First-principles data

zinc-blende GaP, Si_Ga–N_P complex, charge 0, spin 1/2, about Cs symmetry, nucleus: P with 4 Ga at 2.36 to 2.38 Å, 6.13 Å from the atom with the most spin, mean of 2 alike; DD-PBE0 on HSE06 geometries (remark: probably depends on the cell's size; the isotropic part lacks core polarization); isotropic component of the phosphorus-31 hyperfine tensor 85.7 MHz; b(³¹P) (A∥ = a + 2b) 2.70 MHz
zinc-blende InP, V_In–Si_In complex, charge -1, spin 1/2, about C1 symmetry, nucleus: P with 3 In at 2.51 to 2.53 Å, 3.95 Å from the atom with the most spin; PBEsol on HSE06 geometries (remark: the isotropic part lacks core polarization; in a test radical the isotropic part was over 25% off the all-electron value); isotropic component of the phosphorus-31 hyperfine tensor 77.7 MHz; b(³¹P) (A∥ = a + 2b) 14.9 MHz
zinc-blende SiGe (F-43m), Sb_Si–P_Ge complex, an ordered alloy, charge +1, spin 1/2, about C3v symmetry, nucleus: P with 3 Si at 2.29 Å and 1 Sb at 2.76 Å, part of the defect and with the most spin; DFT-HSE06 (remark: the isotropic part lacks core polarization); isotropic component of the phosphorus-31 hyperfine tensor 552 MHz; b(³¹P) (A∥ = a + 2b) 81.1 MHz
HfSiO4 (I4_1/amd), P_Si–La_Hf complex, charge +1, spin 1/2, about C2v symmetry, nucleus: P with 4 O at 1.53 to 1.54 Å, part of the defect, 5.31 Å from the atom with the most spin; PBEsol on HSE06 geometries (remark: not a gapped ground state in this method; the isotropic part lacks core polarization; in a test radical the isotropic part was over 25% off the all-electron value); isotropic component of the phosphorus-31 hyperfine tensor -0.65 MHz; b(³¹P) (A∥ = a + 2b) -0.11 MHz
alpha-Ge, V_Ge–P_Ge complex, at the measured lattice, charge 0, spin 1/2, about Cs symmetry, nucleus: P with 3 Ge at 2.38 Å, part of the defect, 3.75 Å from the atom with the most spin; PBEsol on HSE06 geometries (remark: probably depends on the cell's size; sensitive to the k-mesh; rough, as it's sensitive to the k-mesh; the isotropic part lacks core polarization; in a test radical the isotropic part was over 25% off the all-electron value); isotropic component of the phosphorus-31 hyperfine tensor 1.44 MHz; b(³¹P) (A∥ = a + 2b) -0.09 MHz